First-principles data

r2SCAN+rVV10 gives wurtzite AlN with Zr on 6.25% of the cation sites and compensating vacancies on 2.08% of the cation sites (stress-free, one quasi-random Al44Zr3N48 cell, single domain) a frozen-ion piezoelectric constant e33 of -0.42 C m⁻², an ionic contribution to the piezoelectric coefficient e33 of 2.51 C m⁻² and an elastic stiffness coefficient C33, clamped-ion contribution of 443 GPa.

r2SCAN+rVV10 gives wurtzite AlN with Mg on 25% of the cation sites and V on 12.5% of the cation sites (stress-free, one quasi-random Al30Mg12V6N48 cell, single domain) (remark: the gap is narrow, which makes responses unsure) a frozen-ion piezoelectric constant e33 of -0.55 C m⁻², an ionic contribution to the piezoelectric coefficient e33 of 2.27 C m⁻² and an elastic stiffness coefficient C33, clamped-ion contribution of 399 GPa.

r2SCAN+rVV10 gives polar orthorhombic (Pca21) Hf0.5Zr0.5O2 with Bi on 12.5% of the cation sites and compensating vacancies on 3.12% of the O sites (stress-free, one quasi-random Hf14Zr14Bi4O62 cell, single domain, axis 1 the long one and 3 along the polarization as counted from fluorite) a frozen-ion piezoelectric constant e33 of 0.63 C m⁻², an ionic contribution to the piezoelectric coefficient e33 of -2.31 C m⁻² and an elastic stiffness coefficient C33, clamped-ion contribution of 403 GPa.

r2SCAN+rVV10 gives gallium-doped wurtzite Al0.67Sc0.33N (8.33% of cation sites) (stress-free, Al28Sc16Ga4N48 SQS supercell, one configuration, monodomain) a frozen-ion piezoelectric constant e33 of -0.55 C m⁻², an ionic contribution to the piezoelectric coefficient e33 of 3.01 C m⁻² and an elastic stiffness coefficient C33, clamped-ion contribution of 363 GPa.

r2SCAN+rVV10 predicts that La-substituted polar orthorhombic Hf0.5Zr0.5O2 with La on 6.25% of cation sites, having compensating vacancies on 1.56% and uncompensated vacancies on 1.56% of its O sites (zero external stress, one Hf15Zr15La2O62 SQS supercell, one domain, index 1 for the long axis and 3 for the polar axis, pointing along P relative to fluorite) (remark: the gap is narrow, which makes responses unsure) has a frozen-ion piezoelectric constant e33 of 0.57 C m⁻², an ionic contribution to the piezoelectric coefficient e33 of -2.21 C m⁻² and an elastic stiffness coefficient C33, clamped-ion contribution of 415 GPa.

r2SCAN+rVV10 predicts that Hf0.5Zr0.5O2 (polar orthorhombic Pca2₁) doped with Er on 6.25% of the cation sublattice and charge-balanced by vacancies on 1.56% of O sites ((111) film, +2% biaxial strain, Hf15Zr15Er2O63 SQS cell, single domain, axis 1 = long axis, axis 3 ∥ P (fluorite reference)) has a frozen-ion piezoelectric constant e33 of 0.57 C m⁻², an ionic contribution to the piezoelectric coefficient e33 of -1.87 C m⁻² and an elastic stiffness coefficient C33, clamped-ion contribution of 414 GPa.

r2SCAN+rVV10 predicts that cation-codoped polar orthorhombic Hf0.5Zr0.5O2 containing Y (3.12% of cation sites) and Ta (3.12% of cation sites) (zero external stress, one Hf15Zr15YTaO64 SQS supercell, one domain, index 1 for the long axis and 3 for the polar axis, pointing along P relative to fluorite) has a frozen-ion piezoelectric constant e33 of 0.64 C m⁻², an ionic contribution to the piezoelectric coefficient e33 of -2.19 C m⁻² and an elastic stiffness coefficient C33, clamped-ion contribution of 437 GPa.

r2SCAN+rVV10 gives GaN (wurtzite), Sr content 12.5% and Hf content 12.5% of cation sites (stress-free, Ga36Sr6Hf6N48 SQS supercell, one configuration, monodomain) a frozen-ion piezoelectric constant e33 of -0.82 C m⁻², an ionic contribution to the piezoelectric coefficient e33 of 1.77 C m⁻² and an elastic stiffness coefficient C33, clamped-ion contribution of 373 GPa.

r2SCAN+rVV10 gives AlN (wurtzite), Ca content 16.7% and Hf content 16.7% of cation sites ((0001) layer biaxially strained by -2%, one quasi-random Al32Ca8Hf8N48 structure, one polar domain) a frozen-ion piezoelectric constant e33 of -0.61 C m⁻², an ionic contribution to the piezoelectric coefficient e33 of 1.92 C m⁻² and an elastic stiffness coefficient C33, clamped-ion contribution of 400 GPa.

r2SCAN+rVV10 gives cation-codoped polar orthorhombic ZrO2 containing Gd (12.5% of cation sites) and Nb (12.5% of cation sites) (zero external stress, one Zr24Gd4Nb4O64 SQS supercell, one domain, index 1 for the long axis and 3 for the polar axis, pointing along P relative to fluorite) a frozen-ion piezoelectric constant e33 of 0.65 C m⁻², an ionic contribution to the piezoelectric coefficient e33 of -3.09 C m⁻² and an elastic stiffness coefficient C33, clamped-ion contribution of 414 GPa.

r2SCAN+rVV10 predicts that polar orthorhombic (Pca21) Hf0.5Zr0.5O2 with S on 6.25% of the anion sites (stress-free, one quasi-random Hf16Zr16O60S4 cell, single domain, axis 1 the long one and 3 along the polarization as counted from fluorite) has a frozen-ion piezoelectric constant e33 of 0.52 C m⁻², an ionic contribution to the piezoelectric coefficient e33 of -2.35 C m⁻² and an elastic stiffness coefficient C33, clamped-ion contribution of 386 GPa.

r2SCAN+rVV10 gives polar orthorhombic Hf0.5Zr0.5O2 with Ce substituting for 6.25% of the cations ((001) film, +3% biaxial strain, Hf15Zr15Ce2O64 SQS cell, single domain, axis 1 = long axis, axis 3 ∥ P (fluorite reference)) a frozen-ion piezoelectric constant e33 of 0.56 C m⁻², an ionic contribution to the piezoelectric coefficient e33 of -3.21 C m⁻² and an elastic stiffness coefficient C33, clamped-ion contribution of 401 GPa.

r2SCAN+rVV10 predicts that GaN (wurtzite), Zn content 8.33% and Ti content 8.33% of cation sites ((0001) layer biaxially strained by -2%, one quasi-random Ga40Zn4Ti4N48 structure, one polar domain) has a frozen-ion piezoelectric constant e33 of -1.03 C m⁻², an ionic contribution to the piezoelectric coefficient e33 of 1.63 C m⁻² and an elastic stiffness coefficient C33, clamped-ion contribution of 475 GPa.

r2SCAN+rVV10 gives polar orthorhombic Hf0.5Zr0.5O2 with Ti substituting for 12.5% of the cations ((111) film, 0% biaxial strain, Hf14Zr14Ti4O64 SQS cell, single domain, axis 1 = long axis, axis 3 ∥ P (fluorite reference)) a frozen-ion piezoelectric constant e33 of 0.66 C m⁻², an ionic contribution to the piezoelectric coefficient e33 of -2.92 C m⁻² and an elastic stiffness coefficient C33, clamped-ion contribution of 442 GPa.

r2SCAN+rVV10 predicts that yttrium-doped wurtzite Al0.75Sc0.25N (8.33% of cation sites) ((0001) layer biaxially strained by +1%, one quasi-random Al32Sc12Y4N48 structure, one polar domain) has a frozen-ion piezoelectric constant e33 of -0.43 C m⁻², an ionic contribution to the piezoelectric coefficient e33 of 3.07 C m⁻² and an elastic stiffness coefficient C33, clamped-ion contribution of 353 GPa.

r2SCAN+rVV10 predicts that dysprosium-doped wurtzite GaN (25% of cation sites) (stress-free, Ga36Dy12N48 SQS supercell, one configuration, monodomain) has a frozen-ion piezoelectric constant e33 of -0.85 C m⁻², an ionic contribution to the piezoelectric coefficient e33 of 2.37 C m⁻² and an elastic stiffness coefficient C33, clamped-ion contribution of 366 GPa.